Simulation summary

| Compound | Symmetry | System | Theory | Energy relative to the P-6m2 ordering with 18% unlike pairs [meV per atom] |
|---|---|---|---|---|
| Cr2MoVN4 | P3m1 | P3m1 order with 9% unlike pairs | RPA@r²SCAN | 33.15 |